{"formula": "GaAlInH9", "sg": "P3m1", "xc": "GGA-PBE", "remark": "doubtful: the cell and its end members may not have kept one structure", "ΔE_mix vs. P3̄m1 GaAl₂H₉ and P3̄m1 GaIn₂H₉ [meV atom⁻¹]": 9.859}